Q: What does LAK give for a neutral vacant In site (site 1 of 3) in monoclinic ordered In₀.₇₅Ga₀.₂₅As₀.₅Sb₀.₅ in Pm (32-atom simulation cell)?
A: The density of states N(E) averaged over approximately EF ± 0.4 eV is 0.189 states/eV per atom.

Task: estimate the revPBE result for the A-type La₂O₃ (0001) surface (18.6 Å thick layer).
Answer: calculated Eg (direct) 4.058 eV
In experiments on La2O3 (C-form, Ia-3), the optical gap is 5.6 eV (film, onset of strong absorption, UV absorption edge).

Task: estimate the MACE-MPA-0 (machine-learned potential) result for Co3RhAg2Cu2 in P1.
Answer: formation energy from the elements 0.25 eV atom⁻¹

Task: estimate the RPBE result for Cu incorporated on the Mg sublattice in tetragonal ordered Mg₀.₅Cd₀.₅O in P4̄m2 (substituted fraction x = 1/8).
Answer: net spin magnetic moment per cell 1 μ_B and maximum local spin moment 0.577 μ_B

Q: What does LDA give for the neutral Li interstitial in cubic Al₄GaCuO₈ in F4̄3m (28-atom simulation cell, with respect to the elemental phases)?
A: The formation energy is 1.08 eV.

Q: What does PBE+U give for monoclinic VMgSbO₆ in Cm (remark: doubtful: it includes the strain energy of another functional's geometry)?
A: The mixing enthalpy with respect to C2/m MgV₂O₆ and C2/m MgSb₂O₆ is 37.78 meV/atom.

Task: estimate the PBEsol+D3 result for the beta-Si₃N₄ (0001) surface (4.4 Å thick layer) (remark: doubtful: it includes the strain energy of another functional's geometry).
Answer: surface formation energy 3.35 J m-2
When Si3N4 (phase not stated) is measured, the mean surface energy is 1.8 J/m² (clean powder surface).

Task: estimate the PET-OMAD-S (machine-learned potential) result for monoclinic ordered SnS₁.₂₅Te₀.₅Se₀.₂₅ in Pm (remark: doubtful: it includes the strain energy of another functional's geometry).
Answer: mixing enthalpy with respect to Pm Sn₄S₅Se₃ and Pm Sn₄S₅Te₃ 6.836 meV/atom

Task: estimate the PBE result for the rhombohedral ordered NaTa₀.₅Nb₀.₅O₃ (112̄0) surface in R3̄ (11.1 Å thick layer).
Answer: mean nearest-neighbor separation 1.972 angstrom, film thickness measured between the outermost atomic centers 10.46 angstrom and closest atom–atom distance 1.780 angstrom

Q: What does LAK give for a neutral S vacancy (6-fold site) in AgCrS2 in R3m (under -2% of biaxial strain in the (0001) plane, 28-atom cell)?
A: The net spin magnetic moment per cell is 21 μ_B and the maximum local spin moment is 3.074 μ_B.

Q: What does vdW-DF-cx give for the (100) surface of MnCoGe2 in C2/m (5.5 Å film)?
A: The total magnetic moment per atom is 0.88 μB per atom.

Task: estimate the PBE result for the cubic HgSr (110) surface in Pm3̄m (5.7 Å thick layer).
Answer: WF 2.74 eV